Computed values

GaAlNSb in Pmn2_1 / PBEsol+D4 / mean density of states in a window of roughly ±0.2 eV centred on E_F: 0.302 states/eV per atom
Ag3PSe4 in P-43m / MS2 / mean density of states in a window of roughly ±0.2 eV centred on E_F: 0.124 states/eV per atom
Ru2AgGa4 in I4/mmm / GGA-PBEsol / mean density of states in a window of roughly ±0.2 eV centred on E_F: 0.449 states/eV per atom / G_VRH: 50.12 GPa / Hill Young's modulus E_H: 135.4 GPa / elastic stiffness coefficient c11: 178.0 GPa / elastic stiffness coefficient c12: 155.6 GPa / elastic stiffness coefficient c13: 109.5 GPa
Sc2Co3Ir in R-3m / r²SCAN / mean density of states in a window of roughly ±0.2 eV centred on E_F: 1.083 states/eV per atom / G_VRH: 80.14 GPa / Hill Young's modulus E_H: 211.1 GPa / elastic stiffness coefficient c11: 297.7 GPa / elastic stiffness coefficient c12: 133.8 GPa / elastic stiffness coefficient c13: 138.5 GPa